{"formula": "LaPt2(110)/La2Zr2O7(110) junction", "xc": "r2SCAN+rVV10", "minimum distance across the interface d_min [angstrom]": 2.32, "interface dipole potential [eV]": 1.18}
{"formula": "Fm-3m ThGe(100) on Pnma LaAsTe(101)", "xc": "r2SCAN+rVV10", "minimum distance across the interface d_min [angstrom]": 3.04, "interface dipole potential [eV]": -0.03}